Simulation summary

In2SbN [P-4m2] by DFT-HSE06 => calculated band gap 0.0 eV
chalcopyrite cadmium silicon phosphide, under biaxial strain of -1.5% in the (001) plane, other dimensions fixed by DFT-HSE06 => calculated band gap 2.1 eV [measured: unstrained CdSiP2 (chalcopyrite, I-42d): band gap 2.21 eV]
Sr2IrH5 [I4mm], +3.6% uniaxial strain along [001] by DFT-HSE06 => calculated band gap 1.3 eV
LuBS3 [C2/m], on the lattice of LaBS3 by DFT-PBEsol => calculated band gap 1.7 eV